| Compound | Symmetry | Case | Theory | Remark | Result |
|---|---|---|---|---|---|
| Ta2O5 | No. 59 | In_Ta, 25% In | DFT-LDA | doubtful: the moment doesn't fit the electron count, so bands are partly filled on this k-mesh | net spin magnetisation per cell 1.116 μB; largest local spin magnetic moment μ_spin 0.589 μB |
| AgPd2Hf | No. 123 | (110) slab, 4.8 Å film | r2SCAN meta-GGA | - | average distance from each atom to its closest neighbor 2.658 angstrom; film thickness measured between the outermost atomic centers 2.736 angstrom; separation of the closest pair of atoms 2.607 angstrom |
| IrCo7Ni2 | C2/m | - | HSE06 hybrid DFT | - | calculated energy band gap 0.00 eV |
| Zn5Au2Ca | No. 71 | Au_Zn[0] (10-fold site), 24-atom cell | GGA-PBEsol | - | density of states within about 0.4 eV of the Fermi energy 0.377 states/eV per atom |